BaPr3Ni2O8 (Amm2); r²SCAN+U (remark: 4f moments left out; the magnetic order is undecided); maximum local magnetic moment: 1.53 μB; saturation magnetization: 0.19 T; ferromagnetic stabilization energy relative to the lowest competing magnetic order: 0.0 meV per magnetic atom
trigonal MgSb2O6 (P-31m); r2SCAN; mass density: 5.75 g/cc; E_compound − E_competing phases: 72 meV/atom; energy of cohesion: 4.53 eV atom⁻¹; vs measured: MgSb2O6 (bystromite, P42/mnm): density = 5.7 g/cm³